First-principles data

Compound; Symmetry; Case; Functional; Remark; Result; measured
RbAu; Pm-3m; -; r2SCAN meta-GGA; -; net magnetization 0.0 Bohr magnetons per atom; -
TiSnTe; P4/nmm; -; r2SCAN meta-GGA; -; E_form -0.4 eV per atom; -
CrSb2O6; C2/c; -; r2SCAN+U; -; "G 97 GPa; tensile modulus 248 GPa"; -
Bi2Mn(TeO6)(SeO4)2; P-31c; -; r2SCAN+rVV10; -; "volumetric mass density 5.71 g cm⁻³; energy above the lowest-energy combination of other phases 47 meV/atom; crystal binding energy relative to isolated atoms 3.96 eV per atom"; -
AcN2; C2/c; -; r2SCAN meta-GGA; -; average volume per atom 16 Å^3/atom; -
SrSn3Nb8O24; C2; -; G0W0 with the Bethe-Salpeter equation (from r2SCAN); -; "calculated optical bandgap at the G0W0/BSE level 3.06 eV; calculated exciton binding energy E_b accounted for in the optical band gap 0.33 eV"; -
BiNb5O15; P-1; -; r2SCAN meta-GGA; -; "volumetric mass density 5.07 g cm⁻³; energy above the lowest-energy combination of other phases 84 meV/atom; crystal binding energy relative to isolated atoms 6.17 eV per atom"; -
Li7BiSe2; C2/m; neutral point defect v_Se; r2SCAN meta-GGA; -; vacancy-induced change in total magnetic moment 0.00 μB; -
Ag4CrSn3Te8; R-3m; -; r2SCAN meta-GGA; -; DOS(E_F) 0.25 per eV per atom; -
LuHf2ON3; Cmcm; -; r2SCAN meta-GGA; -; net magnetization 0.0 Bohr magnetons per atom; -
LaPt; Cmcm; -; r2SCAN meta-GGA; -; E_form -1.3 eV per atom; formation enthalpy = -199 kJ/mol (298 K, high temperature calorimetry)
Ba2(SO4)2·H2O; P31; -; r2SCAN meta-GGA; -; energy above the lowest-energy combination of other phases 38 meV/atom; -
Ru3GaAs2; Pnma; (101) face; RPBE; -; DFT (RPBE) adsorption energy for C* 2.02 eV; -
Ta2OsAu; P4/nmm; -; r2SCAN meta-GGA; -; "volumetric mass density 18.39 g cm⁻³; crystal binding energy relative to isolated atoms 7.09 eV per atom; DOS(E_F) 0.652 per eV per atom"; -
YRu5Al7; Imm2; -; DFT (PBEsol); -; net magnetization 0.0 Bohr magnetons per atom; -
Bi3AsO6; P21; -; r2SCAN meta-GGA; -; average volume per atom 17 Å^3/atom; -
La7YZr6N14; R-3; -; r2SCAN meta-GGA; -; "G 113 GPa; tensile modulus 282 GPa"; -
SiC; Pnma; -; r2SCAN meta-GGA; no self-trapped carrier was found; energy gain upon hole self-trapping 0.00 eV; -
Cu2MgSiSe3S; Cm; -; HSE06 hybrid DFT; -; E_form -0.7 eV per atom; -
Pb7PdCr8O32; P1; -; r2SCAN meta-GGA; -; net magnetization 0.0 Bohr magnetons per atom; -
Na18MnV5Cl36; P-1; -; HSE06 hybrid DFT; -; E_form -1.8 eV per atom; -
MnIn23As7TeSe24; Cm; (010) face; r2SCAN+rVV10; -; surface energy 0.5 J m⁻²; -
Ag9Au17Sb; Imm2; -; r2SCAN meta-GGA; -; average volume per atom 18 Å^3/atom; -
NaAgAl2(CO3)2(OH)4; C2/m; -; derived from HSE06, and from the study of self-trapping (r2SCAN, with the carrier's self-interaction removed), with any spin-orbit correction; -; calculated bandgap with any SOC correction, minus the depth of the hole polaron level 2.85 eV; -